Computed values

Ca2TaNO3 (space group Cmcm, #63) by SevenNet-0 (machine-learned potential) → formation energy -2.6 eV atom⁻¹
MgAu2Se4 (space group I41/a) by optPBE-vdW → formation energy -0.4 eV atom⁻¹
cadmium orthogermanate (space group I-42m, #121) by MACE-MPA-0 (machine-learned potential) → formation energy -1.5 eV atom⁻¹
MgZnLa4N4 (space group Cmmm) by DFT-r2SCAN → formation energy -1.1 eV atom⁻¹